Compound	System	Theory	Remark	Forward activation energy [eV]
silicon dangling bond back-bonded to three oxygen atoms near the interface of SiO2 with Si0.75Ge0.25(110) coherently strained to Si	4.3 Å into the amorphous SiO2 from interface 2, total charge 0, reaction: Si-H + HF → Si-F + H2	DFT-r2SCAN	one path at one site in one model; not checked against measurements	1.57